Calculated properties

crystal, symmetry, functional, resistivity from phonons at 300 K (in the basal plane) [μΩ cm], resistivity from phonons at 300 K (along c) [μΩ cm], electron-phonon coupling constant λ, electrons' mean free path at 300 K [nm]
CaLuS2, P4/mmm, DFT-r2SCAN, 21.55, 16.54, 0.379, 9.290